BaNiGe (Pnma); DFT (r2SCAN) (remark: metallic, and in good metals electrons carry most of the heat); electronic thermal conductivity from the Wiedemann–Franz law at room temperature 5.7 W/(m·K); bulk/shear modulus ratio 2.11; longitudinal wave speed cL 3.58 km s⁻¹; shear wave velocity 1.93 km s⁻¹; average acoustic velocity 2.15 km s⁻¹; characteristic Debye temperature Θ 219 K; minimum lattice thermal conductivity 0.48 W/(m·K)
TlScS₂ (R3̄m); r²SCAN shifted to the HSE06 gap; refractive index perpendicular to the c axis at 589 nm 2.87; refractive index at 589 nm for light polarized along c 3.01
LaRhTeO₆ (P3̄1c); r²SCAN shifted to the HSE06 gap; refractive index perpendicular to the c axis at 589 nm 2.14; refractive index at 589 nm for light polarized along c 2.01
AgBi2NbO6 (P21/c); r²SCAN + spin-orbit coupling; magnitude of the valence-band spin splitting 0.00 meV; spin-splitting coefficient αVB 0.00 eV Å; spin splitting of the conduction band 0.00 meV; k-linear conduction-band spin-splitting coefficient 0.00 eV Å